Calculated properties

[rev-vdW-DF2] Si_Se defect in a free-standing 1T-PtSe2 monolayer: ground-state charge for electron chemical potential at midgap = 0.00 e
[DFT-PBEsol] 6-atom Ni cluster on bare distorted cubic TaN(100) (remark: a soft, vacancy-free slab, unlike the real crystal; the same calculation in r2SCAN+rVV10 missed its lab check; reactions weren't searched for, so a lower one may exist): energy difference E(surface bonds broken) − E(lowest intact form) = -0.51 eV